With r2SCAN+rVV10, we obtain for BaYCuSe3 (#63) a ΔE_f of -1.86 eV per atom.
Calculations on Ba7CaIr2O12 (R32) with r2SCAN yield a first-neighbor distance r(Ir–O) of 2.06 Å, a first-neighbor distance r(Ca–O) of 2.38 Å and a first-neighbor distance r(Ba–O) of 2.58 Å.
With r2SCAN, we obtain for Sr3Cu2O5 (#71) (at 300 K) an upper cut-off frequency enclosing 50% of the integrated spectral thermal conductivity κ(ω) for 100 nm grains of 103 1/cm and an upper cut-off frequency enclosing 90% of the integrated spectral thermal conductivity κ(ω) for 100 nm grains of 268 1/cm.
Calculations on Ga7S10 (#155) with r2SCAN yield a n_o of 2.253 and a n_c of 2.353.
With r2SCAN, we obtain for Tb2GeB2O8 (Pbcn) (at 300 K) a κ_L,a of 7.0 W/mK, a κ_L along b of 6.7 W/mK and a phonon thermal conductivity parallel to c of 4.3 W/mK.
With HSE06 + SOC, we obtain for holes in Rb2ScSi4O10F (#87) a S at carrier concentration 1e+18 cm⁻³ and T = 300 K of 696 uV/K, a S at carrier concentration 1e+19 cm⁻³ and T = 300 K of 498 uV/K, a S at carrier concentration 1e+20 cm⁻³ and T = 300 K of 301 uV/K and a S at carrier concentration 1e+21 cm⁻³ and T = 300 K of 115 uV/K.
Calculations on zircon-type cerium vanadate (at 300 K) with r2SCAN+U yield an upper cut-off frequency enclosing 50% of the integrated spectral thermal conductivity κ(ω) for 100 nm grains of 72 1/cm and an upper cut-off frequency enclosing 90% of the integrated spectral thermal conductivity κ(ω) for 100 nm grains of 233 1/cm.
With HSE06 + SOC, we obtain for holes in LuTa3O9 (#11) a S at carrier concentration 1e+18 cm⁻³ and T = 300 K of 726 uV/K, a S at carrier concentration 1e+19 cm⁻³ and T = 300 K of 528 uV/K, a S at carrier concentration 1e+20 cm⁻³ and T = 300 K of 332 uV/K and a S at carrier concentration 1e+21 cm⁻³ and T = 300 K of 153 uV/K.
Calculations on Ca5VN5 (#57) (at 600 K) with r2SCAN yield a lattice thermal conductivity κ_L of 2.5 W/mK, a monoisotopic lattice thermal conductivity of 2.5 W/mK, a lattice thermal conductivity including grain-boundary scattering (100 nm grains) of 2.2 W/mK, a lattice component of thermal diffusivity of 0.98 mm²/s, a constant-volume heat capacity of 2.54 MJ/(m³ K) and an anharmonic phonon line width in % of frequency (heat-capacity-weighted average) of 4.5.
With r2SCAN + SOC, we obtain for holes in Ba2ZrSnO6 (#225) a S at carrier concentration 1e+18 cm⁻³ and T = 600 K of 810 uV/K, a S at carrier concentration 1e+19 cm⁻³ and T = 600 K of 612 uV/K, a S at carrier concentration 1e+20 cm⁻³ and T = 600 K of 414 uV/K and a S at carrier concentration 1e+21 cm⁻³ and T = 600 K of 217 uV/K.
Calculations on Y4N2Se2S (C2/m) with r2SCAN yield an rms vibrational amplitude of Se in the a direction at 298 K of 0.082 Å, an rms vibrational amplitude of Se in the b direction at 298 K of 0.077 Å, a r.m.s. amplitude of thermal vibration of Se along the c-axis at T = 298 K of 0.089 Å, an rms vibrational amplitude of S in the a direction at 298 K of 0.086 Å, an rms vibrational amplitude of S in the b direction at 298 K of 0.075 Å and a r.m.s. amplitude of thermal vibration of S along the c-axis at T = 298 K of 0.075 Å.
With r2SCAN+rVV10, we obtain for ordered Ga0.75Al0.25Sb (#215) a specific heat capacity at 300 K of 0.261 J/g·K.